Formula  Symmetry  Functional  Remark  E_f [eV atom⁻¹]
TiOF2  P4/mmm, no. 123  DFT-r2SCAN  -  -3.5
Hf-In-Sn compound Hf4InSn  Cmmm, no. 65  r²SCAN+rVV10  doubtful: it includes the strain energy of another functional's geometry  -0.3
TaRuAl  Amm2  SCAN  -  -0.4
In4GaP2Sb3  C2, no. 5  N12  doubtful: it includes the strain energy of another functional's geometry  0.1
Al-Pb compound Al6Pb5  R-3c, no. 167  DFT-HSE06  doubtful: it includes the strain energy of another functional's geometry  0.3
Co2AuAl4  Imm2  DFT-r2SCAN  -  -0.2
Y-Pd-Cd compound Y3Pd2Cd  P4/mmm, no. 123  DFT-PBEsol  -  -0.7
Rb2CaSe2O8  R-3m  DFT-HSE06  -  -1.6
Ga4NbSe8  C2/m  DFT (LDA)  doubtful: it includes the strain energy of another functional's geometry  -0.5
potassium niobium sulfide (KNbS3)  Amm2, no. 38  DFT (LDA)  -  -1.1
InSn2TaO6  Fm-3m  SevenNet-0 (machine-learned potential)  -  -1.7
vanadium germanide (VGe2)  P6222, no. 180  rMS-RPBEl  doubtful: it includes the strain energy of another functional's geometry  -0.3